Simulation summary

InGaSb2 (P3m1), (11-20) surface, 8.9 Å film; DFT-PBEsol; CBM depth below vacuum: 3.88 eV
(11-20)-oriented Mg2Cl3Br surface (No. 187), film thickness 4.3 Å; DFT (LDA); CBM depth below vacuum: 3.74 eV
ZnGa2S4, 2D sheet; HSEsol; CBM depth below vacuum: 3.59 eV
(110)-oriented B3 AlAs surface, film thickness 10.0 Å; DFT-r2SCAN; CBM depth below vacuum: 4.45 eV; vs lab value: AlAs (F-43m): electron affinity 3.5 eV (approximate value)
(100)-oriented AgInSe2 surface (No. 129), film thickness 7.9 Å; DFT-PBEsol; CBM depth below vacuum: 4.53 eV
TlTaS3 (Pnma), (010) surface, 3.5 Å film; DFT-PBEsol; CBM depth below vacuum: 5.24 eV
(100)-oriented CdSiO3 surface (No. 12), film thickness 20.2 Å; DFT-PBE; CBM depth below vacuum: 4.90 eV
Ta2O5 (Cmmm), (010) surface, 6.6 Å film; DFT-PBE; CBM depth below vacuum: 3.66 eV; vs lab value: Ta2O5 (phase not stated): electron affinity 3.3 eV
Ga2AsSb (Pmc21), (010) surface, 14.6 Å film; DFT-PBE; CBM depth below vacuum: 4.27 eV
(100)-oriented In2GaNAs2 surface (No. 44), film thickness 3.9 Å; WC; CBM depth below vacuum: 3.80 eV
(110)-oriented InSb-I surface, film thickness 4.6 Å; DFT-PBE; CBM depth below vacuum: 3.67 eV; vs lab value: electron affinity 4.59 eV (single crystal, (110) face, photoelectric threshold minus gap)
Sb2Te3 (No. 166), 2D sheet, 1L nanosheet; PBE+D3(BJ); CBM depth below vacuum: 4.14 eV